{"formula": "the reaction HCOOH* → HCOO* + H* on Ru(10-11)", "xc": "rev-vdW-DF2", "remark": "this method missed its lab check", "activation barrier from the adsorbed reactant [eV]": 0.43, "energy of the transition state relative to the gas-phase reactant [eV]": -0.65}